Computed values

formula & symmetry & system & theory & remark & result \\
\hline
Sn$_{3}$MnO & Pm$\bar{3}$m & - & DFT (r2SCAN) & - & mean density of states in a window of roughly ±0.2 eV centred on E$_{F}$ 0.411 states/eV per atom; spin polarisation in the vicinity of the Fermi level -18.19 %; largest local magnetic moment (spin contribution) 4.640 μB \\
Ba$_{2}$VO$_{4}$ & I4/mmm & +2% isotropic strain within the (100) plane & vdW-DF2 & - & magnetization M 0.14 μB/atom \\
Ba2AgAuO4 & C2/m & - & CAM-B3LYP & without LO-TO splitting & maximum zone-center phonon frequency (no LO-TO splitting) 629 cm⁻¹ \\
ZnGaAsS & R3m & +2.25% biaxial (0001) strain at constant perpendicular cell length & DFT (LDA) & - & strain energy E$_{s}$ 11.85 meV/atom; average in-plane stress (tensile positive) 3.948 GPa \\